the aqueous cleavage of the Si-O bond of Si(OSiH3)F2-OSiH3 (a cluster model of SiO2) by H3PO4 with H3O⁺, 3 further explicit waters, etchant at 1 mol/L, its parts already together, associative path by B3LYP-D4/C-PCM (remark: this method missed its lab check) → ΔG at 25 °C from the lower to the upper of the two points defining the ωB97M-V barrier 58.2 kJ mol⁻¹
aqueous oxidation of the Si-H bond of Si(OSiH3)(SiH3)(OH)-H (a cluster model of silicon with oxygen) by HO2⁻, 3 further explicit waters, etchant at 1 mol/L, multistep oxidation by B3LYP-D4/C-PCM (remark: this method missed its lab check) → ΔG at 25 °C from the lower to the upper of the two points defining the ωB97M-V barrier 55.6 kJ mol⁻¹
aqueous cleavage of the Si-N bond of Si(NH2)2(OH)-NHSiH3 (a cluster model of silicon nitride) by water (helped by acetic acid), 3 further explicit waters, etchant at 1 mol/L, associative path by B3LYP-D4/C-PCM (remark: this method missed its lab check; probably overstates the barrier, as another protonated group would leave first; ωB97M-V's Si-N barriers are far below those from measured etch rates) → ΔG at 25 °C from the lower to the upper of the two points defining the ωB97M-V barrier 57.0 kJ mol⁻¹
aqueous cleavage of the Sn-O bond of Sn(OH)3-OSn(OH)2CH3 (a cluster model of a tin-oxo resist) by H2O2 (keeping its O-O bond), 3 further explicit waters, etchant at 1 mol/L, a path on which the metal first binds the new group by B3LYP-D4/C-PCM (remark: this method missed its lab check; rough, as its top isn't a saddle; the metal has fewer neighbors than in many solids, so may react far more easily than its film; the metal may hold too few waters; ωB97M-V's barriers on metals are below measured ones; forms with a further bridge, which can be much lower, were left out) → ΔG at 25 °C from the lower to the upper of the two points defining the ωB97M-V barrier 32.8 kJ mol⁻¹
Mo–O bond cleavage in MoO2(OH)-OMoO2OH (a cluster model of MoO3) by HBr in aqueous solution, 3 further explicit waters, etchant at 1 mol/L, its parts already together, a path on which the metal first binds the new group by B3LYP-D4/C-PCM (remark: this method missed its lab check; the vibrations don't confirm a saddle; the metal has fewer neighbors than in many solids, so may react far more easily than its film; the metal may hold too few waters; ωB97M-V's barriers on metals are below measured ones; forms with a further bridge, which can be much lower, were left out) → ΔG at 25 °C from the lower to the upper of the two points defining the ωB97M-V barrier 24.7 kJ mol⁻¹
aqueous cleavage of the Hf-O bond of Hf(OH)3-OAl(OH)2(H2O) (a cluster model of doped or mixed HfO2) by HCl, 3 further explicit waters, etchant at 1 mol/L, its parts already together, a path on which the metal first binds the new group by B3LYP-D4/C-PCM (remark: this method missed its lab check; the metal has fewer neighbors than in many solids, so may react far more easily than its film; the metal may hold too few waters; ωB97M-V's barriers on metals are below measured ones; forms with a further bridge, which can be much lower, were left out) → ΔG at 25 °C from the lower to the upper of the two points defining the ωB97M-V barrier 63.0 kJ mol⁻¹
aqueous Si(OSiH3)(OH)F-OSiH3 + HF2⁻ reaction (Si–O cleavage, SiO2 cluster model), 3 further explicit waters, etchant at 1 mol/L, associative path by B3LYP-D4/C-PCM (remark: this method missed its lab check) → ΔG at 25 °C from the lower to the upper of the two points defining the ωB97M-V barrier 53.2 kJ mol⁻¹
cleavage of the Si–N bond of the silicon nitride cluster model Si(NH2)2(OH)-NHSiH3 by H2SO4 in aqueous solution, 3 further explicit waters, etchant at 1 mol/L, its parts already together, associative path by B3LYP-D4/C-PCM (remark: this method missed its lab check; probably overstates the barrier, as another protonated group would leave first; ωB97M-V's Si-N barriers are far below those from measured etch rates) → ΔG at 25 °C from the lower to the upper of the two points defining the ωB97M-V barrier 36.4 kJ mol⁻¹
Sn(OH)3-OSn(OH)3 + 2 HF reaction (aqueous, Sn-O cleavage, SnO2 cluster model), 3 further explicit waters, etchant at 1 mol/L, its parts already together, a path on which the metal first binds the new group by B3LYP-D4/C-PCM (remark: this method missed its lab check; the metal has fewer neighbors than in many solids, so may react far more easily than its film; the metal may hold too few waters; ωB97M-V's barriers on metals are below measured ones; forms with a further bridge, which can be much lower, were left out) → ΔG at 25 °C from the lower to the upper of the two points defining the ωB97M-V barrier 68.0 kJ mol⁻¹
rupture of the Si–N linkage upon HF2⁻ attack on Si(NH2)3–N(SiH3)2 (a molecular model of silicon nitride) in aqueous media, 3 further explicit waters, etchant at 1 mol/L, associative path by B3LYP-D4/C-PCM (remark: this method missed its lab check; probably overstates the barrier, as another protonated group would leave first; ωB97M-V's Si-N barriers are far below those from measured etch rates) → ΔG at 25 °C from the lower to the upper of the two points defining the ωB97M-V barrier 83.2 kJ mol⁻¹
aqueous Si(OH)3-OSi(OH)3 + OH⁻ reaction (Si–O cleavage, SiO2 cluster model), 1 further explicit water, etchant at 1 mol/L, associative path by B3LYP-D4/C-PCM (remark: this method missed its lab check; with so few waters the separated reactants lie too high, so the etchant seems too reactive) → ΔG at 25 °C from the lower to the upper of the two points defining the ωB97M-V barrier 68.0 kJ mol⁻¹
the aqueous cleavage of the Hf-O bond of Hf(OH)3-OAl(OH)2(H2O) (a cluster model of doped or mixed HfO2) by OH⁻, 3 further explicit waters, etchant at 1 mol/L, hydrolysis by B3LYP-D4/C-PCM (remark: this method missed its lab check; the metal has fewer neighbors than in many solids, so may react far more easily than its film; the metal may hold too few waters; ωB97M-V's barriers on metals are below measured ones; forms with a further bridge, which can be much lower, were left out) → ΔG at 25 °C from the lower to the upper of the two points defining the ωB97M-V barrier 33.7 kJ mol⁻¹
aqueous GaF2(H2O)-OGa(OH)2(H2O) + F⁻ reaction (Ga–O cleavage, Ga2O3 cluster model), 3 further explicit waters, etchant at 1 mol/L, a path on which the metal first binds the new group by B3LYP-D4/C-PCM (remark: this method missed its lab check; the metal has fewer neighbors than in many solids, so may react far more easily than its film; the metal may hold too few waters; ωB97M-V's barriers on metals are below measured ones; forms with a further bridge, which can be much lower, were left out) → ΔG at 25 °C from the lower to the upper of the two points defining the ωB97M-V barrier 28.0 kJ mol⁻¹
aqueous cleavage of the Al-O bond of Al(OH)2(H2O)-OSi(OH)3 (a cluster model of a silicate of Al) by NH2OH (by its O), 3 further explicit waters, etchant at 1 mol/L, a path on which the metal first binds the new group by B3LYP-D4/C-PCM (remark: this method missed its lab check; the metal has fewer neighbors than in many solids, so may react far more easily than its film; the metal may hold too few waters; ωB97M-V's barriers on metals are below measured ones; forms with a further bridge, which can be much lower, were left out) → ΔG at 25 °C from the lower to the upper of the two points defining the ωB97M-V barrier 64.7 kJ mol⁻¹
the aqueous cleavage of the Ge-O bond of GeH2(SiH3)-OH (a cluster model of SiGe) by H2O2 (keeping its O-O bond), 3 further explicit waters, etchant at 1 mol/L, associative path by B3LYP-D4/C-PCM (remark: this method missed its lab check) → ΔG at 25 °C from the lower to the upper of the two points defining the ωB97M-V barrier 88.0 kJ mol⁻¹
breaking of the Ga-O bond in a cluster model of Ga2O3, GaF2(H2O)-OGa(OH)2(H2O), by aqueous H2O2 along a pathway that preserves the latter's O-O bond, 3 further explicit waters, etchant at 1 mol/L, a path on which the metal first binds the new group by B3LYP-D4/C-PCM (remark: this method missed its lab check; the metal has fewer neighbors than in many solids, so may react far more easily than its film; the metal may hold too few waters; ωB97M-V's barriers on metals are below measured ones; forms with a further bridge, which can be much lower, were left out) → ΔG at 25 °C from the lower to the upper of the two points defining the ωB97M-V barrier 44.6 kJ mol⁻¹
the aqueous oxidation of the Si-H bond of SiH-H on an edge of a ten-atom cage cut from silicon and capped with H, as on a (100) face (a cluster model of silicon) by H2O2, 3 further explicit waters, etchant at 1 mol/L, multistep oxidation by B3LYP-D4/C-PCM (remark: this method missed its lab check) → ΔG at 25 °C from the lower to the upper of the two points defining the ωB97M-V barrier 137.0 kJ mol⁻¹
aqueous cleavage of the Si-N bond of Si(NH2)2F-NHSiH3 (a cluster model of silicon nitride) by NH2OH (by its O), 3 further explicit waters, etchant at 1 mol/L, associative path by B3LYP-D4/C-PCM (remark: this method missed its lab check; probably overstates the barrier, as another protonated group would leave first; ωB97M-V's Si-N barriers are far below those from measured etch rates) → ΔG at 25 °C from the lower to the upper of the two points defining the ωB97M-V barrier 51.9 kJ mol⁻¹
the aqueous cleavage of the Ga-As bond of Ga(OH)2(H2O)-AsH2 (a cluster model of GaAs) by H3PO4, no further explicit waters, etchant at 1 mol/L, a path on which the metal first binds the new group by B3LYP-D4/C-PCM (remark: this method missed its lab check; the metal has fewer neighbors than in many solids, so may react far more easily than its film; the metal may hold too few waters; ωB97M-V's barriers on metals are below measured ones) → ΔG at 25 °C from the lower to the upper of the two points defining the ωB97M-V barrier 67.7 kJ mol⁻¹
Zr–N bond scission in Zr(OH)3-NH2 (oxidized Zr nitride surface cluster) by aqueous HF in the presence of H3O⁺, 3 further explicit waters, etchant at 1 mol/L, its parts already together, a path on which the metal first binds the new group by B3LYP-D4/C-PCM (remark: this method missed its lab check; the metal has fewer neighbors than in many solids, so may react far more easily than its film; the metal may hold too few waters; ωB97M-V's barriers on metals are below measured ones) → ΔG at 25 °C from the lower to the upper of the two points defining the ωB97M-V barrier 55.3 kJ mol⁻¹
the aqueous oxidation of the Si-Si bond of Si(SiH3)2(OH)-SiH3 (a cluster model of silicon) by H2O2 with HCl, 3 further explicit waters, etchant at 1 mol/L, its parts already together, multistep oxidation by B3LYP-D4/C-PCM (remark: this method missed its lab check) → ΔG at 25 °C from the lower to the upper of the two points defining the ωB97M-V barrier 102.0 kJ mol⁻¹
reaction Ge(GeH3)(OH)2-GeH3 + NH2O⁻ (Ge-Ge cleavage, aqueous, Ge cluster model), 3 further explicit waters, etchant at 1 mol/L, associative path by B3LYP-D4/C-PCM (remark: this method missed its lab check; ωB97M-V's barriers for Ge and SiGe are far above those from measured etch rates) → ΔG at 25 °C from the lower to the upper of the two points defining the ωB97M-V barrier 83.4 kJ mol⁻¹
aqueous-phase hydrolysis by H2O of the Si–O bond of the SiO_xN_y model cluster SiF3-OSi(NH2)3, 3 further explicit waters, in pure water, associative path by B3LYP-D4/C-PCM (remark: this method missed its lab check; a lower path may exist) → ΔG at 25 °C from the lower to the upper of the two points defining the ωB97M-V barrier 58.5 kJ mol⁻¹
aqueous oxidation of the Ge-Ge bond of Ge(GeH3)(SiH3)(OH)-GeH3 (a cluster model of SiGe) by HO2⁻, 3 further explicit waters, etchant at 1 mol/L, one-step oxidation by B3LYP-D4/C-PCM (remark: this method missed its lab check; ωB97M-V's barriers for Ge and SiGe are far above those from measured etch rates) → ΔG at 25 °C from the lower to the upper of the two points defining the ωB97M-V barrier 72.5 kJ mol⁻¹
solution-phase Si-Si bond oxidation of Si(OH)F2-SiH3 (Si cluster model, oxidizer: H2O2, solvent: water), 3 further explicit waters, etchant at 1 mol/L, multistep oxidation by B3LYP-D4/C-PCM (remark: this method missed its lab check) → ΔG at 25 °C from the lower to the upper of the two points defining the ωB97M-V barrier 60.6 kJ mol⁻¹
the aqueous cleavage of the Si-Si bond of Si(SiH3)2(OH)-SiH3 (a cluster model of silicon) by NH3, 3 further explicit waters, etchant at 1 mol/L, direct path with no adduct by B3LYP-D4/C-PCM (remark: this method missed its lab check) → ΔG at 25 °C from the lower to the upper of the two points defining the ωB97M-V barrier 128.3 kJ mol⁻¹
the aqueous cleavage of the Si-Si bond of SiF-Si across the dimer of a nine-atom cage cut from Si(100) and capped with H (a cluster model of silicon) by OH⁻, 3 further explicit waters, etchant at 1 mol/L, associative path by B3LYP-D4/C-PCM (remark: this method missed its lab check) → ΔG at 25 °C from the lower to the upper of the two points defining the ωB97M-V barrier 44.9 kJ mol⁻¹
H3PO4-induced B–O bond rupture in aqueous solution for the borosilicate glass model B(OH)2-OSi(OH)3, 2 further explicit waters, etchant at 1 mol/L, associative path by B3LYP-D4/C-PCM (remark: this method missed its lab check) → ΔG at 25 °C from the lower to the upper of the two points defining the ωB97M-V barrier 46.2 kJ mol⁻¹
aqueous GeF3-SiH3 + HF2⁻ reaction (Ge–Si cleavage, SiGe cluster model), 3 further explicit waters, etchant at 1 mol/L, associative path by B3LYP-D4/C-PCM (remark: this method missed its lab check; ωB97M-V's barriers for Ge and SiGe are far above those from measured etch rates) → ΔG at 25 °C from the lower to the upper of the two points defining the ωB97M-V barrier 161.4 kJ mol⁻¹
the aqueous cleavage of the Ge-O bond of GeCl(OH)2-OGeH3 (a cluster model of GeO2) by acid hydrolysis with H3O⁺, 3 further explicit waters, etchant at 1 mol/L, associative path by B3LYP-D4/C-PCM (remark: this method missed its lab check) → ΔG at 25 °C from the lower to the upper of the two points defining the ωB97M-V barrier 50.3 kJ mol⁻¹
Si-N bond breaking in silicon nitride (modeled by the cluster Si(NHSiH3)3-NH2) by an aqueous etchant of HF plus HCl, 3 further explicit waters, etchant at 1 mol/L, its parts already together, associative path by B3LYP-D4/C-PCM (remark: this method missed its lab check; ωB97M-V's Si-N barriers are far below those from measured etch rates) → ΔG at 25 °C from the lower to the upper of the two points defining the ωB97M-V barrier 34.8 kJ mol⁻¹
breaking of the Si-O bond in a cluster model of SiO2, Si(OSiH3)3-OH, by aqueous H2O2 along a pathway that preserves the latter's O-O bond, 3 further explicit waters, etchant at 1 mol/L, associative path by B3LYP-D4/C-PCM (remark: this method missed its lab check) → ΔG at 25 °C from the lower to the upper of the two points defining the ωB97M-V barrier 90.1 kJ mol⁻¹